compound  space group  theory  volumetric mass density [g/cm^3]  cohesive energy [eV per atom]
ZnGeO3  Pbam  r²SCAN+rVV10  5.67  4.51